First-principles data

We ran r²SCAN on YZrIr2Ga [F222] and found that its density of states within about 0.4 eV of the Fermi level is 0.644 states/eV per atom and its highest zone-centre vibration of the computed cell is 265.9 cm⁻¹.
We ran TM on SiPt [Pm-3m, cubic] and found that its density of states within about 0.4 eV of the Fermi level is 0.347 states/eV per atom.
We ran PBEsol on LaAuAl [Imm2, orthorhombic] (at the lattice parameters of LaZnAl) and found that its density of states within about 0.4 eV of the Fermi level is 0.641 states/eV per atom, its Drude plasma energy (mean over directions) is 3.155 eV and its resistivity times mean free path, ρλ (mean over directions) is 20.68 10⁻¹⁶ Ω m².
We ran r²SCAN on ZrTiAu2Al2 [C2/m, monoclinic] and found that its density of states within about 0.4 eV of the Fermi level is 0.737 states/eV per atom and its highest zone-centre vibration of the computed cell is 343.0 cm⁻¹.
When HfZr4WN6 [P3m1, trigonal] is calculated with HSE06, the density of states within about 0.4 eV of the Fermi level is 0.250 states/eV per atom.
When VCuPd2 [F222, orthorhombic] is calculated with PBEsol, the density of states within about 0.4 eV of the Fermi level is 0.876 states/eV per atom, the spin polarisation near the Fermi level is 43.96 %, the highest zone-centre vibration of the computed cell is 253.1 cm⁻¹ and the largest spin moment on one atom is 0.970 μB.
When ScCo2Ag [P4/mmm, tetragonal] is calculated with PBEsol, the density of states within about 0.4 eV of the Fermi level is 0.985 states/eV per atom, the spin polarisation near the Fermi level is -78.42 %, the highest zone-centre vibration of the computed cell is 289.0 cm⁻¹ and the largest spin moment on one atom is 1.037 μB.
When ordered PtS1.25Te0.75 [P3m1, trigonal] is calculated with MVS, the density of states within about 0.4 eV of the Fermi level is 0.182 states/eV per atom.
When AlCo6P4 [P-6m2, hexagonal] is calculated with r2SCAN+rVV10, the density of states within about 0.4 eV of the Fermi level is 0.572 states/eV per atom.
When AgCuGa4 [P4/mmm, tetragonal] is calculated with vdW-DF-cx, the density of states within about 0.4 eV of the Fermi level is 0.299 states/eV per atom.
We ran r2SCAN+SOC on Ca2Mg4PdPt3 [Amm2, orthorhombic] and found that its density of states within about 0.4 eV of the Fermi level is 0.337 states/eV per atom.
When Sc4HfTiIn6 [I4/mmm, tetragonal] (+2.25% isotropic strain within the (001) plane) is calculated with HSE06, the density of states within about 0.4 eV of the Fermi level is 0.418 states/eV per atom, the spin polarisation near the Fermi level is 41.28 % and the largest spin moment on one atom is 1.360 μB.